Computed values

Task: estimate the PBE result for a two-dimensional crystal of Ta2ZnS4 (P-3m1) (number of layers: 2) (remark: doubtful).
Answer: D(E) averaged from about 0.2 eV below to about 0.2 eV above EF 0.104 states/eV per atom